r²SCAN predicts that ZrZnAl$_2$ (No. 123) has a formation energy of -0.5 eV/atom.
r²SCAN predicts that Li$_2$NiIrH$_6$ (No. 225) has a ρ$_{calc}$ of 6.06 g/cm3, a ΔE vs. competing phases of 42 meV atom⁻¹, a cohesion energy of 3.21 eV/atom and a density of states at the Fermi energy of 0.14 per eV per atom.
r²SCAN+D4 predicts that HfNbHS$_4$ (No. 194) has a smallest principal effective mass of holes of 0.31 m_e, a splitting between the top two valence bands at the VBM of 0.00 eV and an average in-plane hole effective mass of 0.31 m_e.
r²SCAN gives CaUO4 (R-3m) a cell volume per atom of 13 Å^3/atom.
r²SCAN predicts that CaGa$_2$Ge$_2$O$_8$ (No. 14) has an electron band mass of 0.42 m_e.
r²SCAN gives NbOsB$_2$ (No. 38) a cell volume per atom of 11 Å^3/atom.
r²SCAN predicts that PaH$_2$ (No. 166) has a formation energy of -0.3 eV/atom.
PBEsol predicts that TaGa$_4$ (No. 229) has a cell volume per atom of 21 Å^3/atom.
r²SCAN+rVV10 with independent particles and HSE06's gap gives RbAuBr$_3$ (No. 12) an ion-clamped dielectric constant within the independent-particle approximation (IPA) of 9.19 and a spread of the absorption onset energy E$_{onset}$ between polarisations of 0.81 eV.
the Bethe-Salpeter equation (on r²SCAN's bands) gives PbHgF$_6$ (No. 148) a BSE binding energy of the lowest singlet exciton of 0.739 eV and an energy of the first bright exciton relative to the lowest singlet exciton of 651 meV.
r²SCAN gives KAgSe (P4/nmm) a ρ$_{calc}$ of 4.80 g/cm3, a ΔE vs. competing phases of 19 meV atom⁻¹ and a cohesion energy of 2.89 eV/atom. In experiments on KAgSe (P4/nmm), the density is 4.84 g/cm³ (PbFCl type, X-ray density, X-ray diffraction).
PBEsol gives Sr$_2$Ru$_2$Rh$_3$B$_4$ (No. 69) a formation energy of -0.5 eV/atom.
r²SCAN predicts that NaAg$_3$O$_2$ (No. 72) has a relative coherence contribution to the lattice thermal conductivity at 300 K (r2SCAN) of 9 %, a highest-to-lowest directional ratio of lattice thermal conductivity κ$_l$ at 300 K obtained by solving the BTE with r2SCAN force constants of 2.43, a lattice thermal conductivity along the least conductive direction at 300 K (BTE, r2SCAN) of 1.38 W/mK, a r2SCAN average phonon linewidth-to-frequency ratio at 300 K of 2.7 %, a highest principal lattice thermal conductivity (LTC) at 300 K from an r2SCAN phonon BTE calculation of 3.35 W/mK and a MFP below which phonons contribute 50% of κ$_{lat}$ at 300 K (r²SCAN, BTE) of 7.4 nm.
r²SCAN predicts that NaPtAg (F-43m) has a formation energy of 0.2 eV/atom.
HSE06+D3 predicts that KTaTe2 (P-6m2) has a cell volume per atom of 26 Å^3/atom.
r²SCAN gives Tl$_2$Sb (No. 62) a total magnetic moment per atom of 0.0 Bohr magnetons per atom.
a learned potential predicts that SrRh$_2$P$_2$ (No. 139) has an energy of the lowest competing structure found in a search relative to this crystal (both relaxed with a machine-learning potential, not DFT) of -37 meV atom⁻¹.
r²SCAN predicts that titanium niobium oxide (TiNb$_2$O$_7$) (No. 12) has a ρ$_{calc}$ of 4.29 g/cm3 and a cohesion energy of 6.74 eV/atom. As measured, it has a density of 4.34 g/cm³ (monoclinic).
PBEsol gives La$_6$LuGa (No. 225) a PBEsol orientation-averaged coefficient of linear thermal expansion α at 300 K in the full quasiharmonic approximation of 16.6 10⁻⁶/K and a fraction of the positive thermal expansion canceled by negative-Grüneisen modes at 300 K (PBEsol) of 1 %.
r²SCAN predicts that Hf$_3$ZrN$_4$ (No. 221) has a total magnetic moment per atom of 0.0 Bohr magnetons per atom.
r²SCAN gives Rb$_2$GeBr$_2$Cl$_2$ (No. 139) a high-frequency relative permittivity of 4.78.
r²SCAN gives KSnO2F (P4/mmm) a formation energy of -2.1 eV/atom.
r²SCAN+D4 predicts that LiCH$_3$S (No. 11) has an electron band mass of 0.60 m_e.
r²SCAN+rVV10 gives Rb$_2$HfI$_6$ (No. 87) a ρ$_{calc}$ of 4.92 g/cm3, a ΔE vs. competing phases of -49 meV atom⁻¹ and a cohesion energy of 3.28 eV/atom.